clean Pt(111), ordered monolayer of the thiol C11H24OS (R-SH → RS* + ½ H2, R = 11-hydroxyundecyl), Γ = 5 molecules nm⁻², 1/cell
functional: optB88-vdW on rev-vdW-DF2 geometries
remark: not checked against measurements; noisy by about 0.05 eV
work function of the bare surface: 5.99 eV

clean Co(0001), ordered monolayer of the phosphonic acid C18H39O3P (R-PO(OH)2 → RPO3H* + ½ H2, R = octadecyl), Γ = 3.81 molecules nm⁻², 1/cell
functional: BEEF-vdW on rev-vdW-DF2 geometries
remark: not checked against measurements
ΔE_rxn per molecule (vs uncoated surface + gas, negative if favourable): -1.91 eV
work function of the bare surface: 5.14 eV

the aqueous conversion of [Cr(C2H7O7P2)(H2O)5]²⁺ (octahedral, quartet, ligand bound by 1 phosphoryl O, protonated at alcohol O and phosphoryl O ×3) to [Cr(C2H7O7P2)(H2O)4]²⁺ (octahedral, quartet, ligand bound by 2 phosphoryl O, protonated at alcohol O and phosphoryl O ×3), balanced by liquid water; ligand, in any protonation state: 1-hydroxyethane-1,1-diphosphonate
functional: LC-ωPBE-D3(BJ)/SMD//B3LYP-D4 with no outer waters
remark: not checked against measurements
standard Gibbs free energy change at 25 °C: -13.0 kJ mol⁻¹

tetragonal SrTiO3 [No. 140], Tc_Ti, charge +1, spin 1, about C1 symmetry, nucleus: Tc with 6 O at 1.89 to 2.01 Å, part of the defect and with the most spin
functional: HSE06
remark: some of the distortion may be the host's own
Voronoi atomic spin population ρ: 1.454 electrons
PAW-sphere s spin population of the atom: 0.006 electrons
Np↑ − Np↓ in the atom's PAW sphere: 0.004 electrons
d-orbital spin population in the atom's PAW sphere: 1.421 electrons
f-orbital spin population in the atom's PAW sphere: 0.001 electrons